DFT (PBEsol) run on tetragonal TiBaO₃ (P4mm, tetragonal), biaxially strained by -0.75% in the (001) plane (remark: doubtful) finished: total (electronic + ionic) dielectric constant = 367.0 [experiment: unstrained TiBaO3 (P4mm): static permittivity = 1700 (ceramic, 298 K)]
PET-OMAD-S (machine-learned potential) run on Ga3Al2P5 (R3m) finished: formation energy = -0.47 eV atom⁻¹
DFT (r2SCAN) run on ZnCdSe₂ (P3m1, trigonal) finished: K_0 = 57 GPa
rSCAN run on AlInSc₂N₄ (P4/mmm, tetragonal) finished: hole effective mass (harmonic mean over directions) = 0.340 m0
DFT-LDA run on GaBiTe₃, nanosheet (remark: doubtful) finished: EA = 4.26 eV
HSE06@PBE run on PtHfSi (F4̄3m, cubic), uniaxial strain ε = +3% along [001] finished: theoretical VBM–CBM gap = 1.36 eV
DFT (PBE) run on W₄GeSi₇ (Pm, monoclinic), biaxially strained by -0.8% in the (001) plane finished: maximum distance from Ge to its first-shell neighbors = 2.686 angstrom, strain perpendicular to the (001) plane = 0.304 %
PBE+U run on InCuC₂O₆ (R3̄, rhombohedral), under 3 GPa pressure finished: theoretical VBM–CBM gap = 2.00 eV